crystal; space group; system; method; result
Ni2CaP2; I4/mmm; partner: Cu(111), face: (1 1 0); r²SCAN; r²SCAN adhesion energy per unit area on copper (111) 2.51 J m⁻²
SnHf2; P6_3/mmc; partner: Cu(111); r²SCAN; "r²SCAN adhesion energy per unit area on copper (111) 2.50 J m⁻²; wetting ratio W_ad/2γ with Cu(111) (r²SCAN) 0.798"
Sc6N5; C2/m; -; r²SCAN; "r²SCAN adhesion energy per unit area on copper (111) 1.51 J m⁻²; specific interfacial energy in contact with copper (111) using the r2SCAN functional 1.43 J m⁻²; wetting ratio W_ad/2γ with Cu(111) (r²SCAN) 0.48"
Sc3Ni2Si3; Cmcm; -; r²SCAN; "r²SCAN adhesion energy per unit area on copper (111) 2.10 J m⁻²; specific interfacial energy in contact with copper (111) using the r2SCAN functional 0.78 J m⁻²; wetting ratio W_ad/2γ with Cu(111) (r²SCAN) 0.668"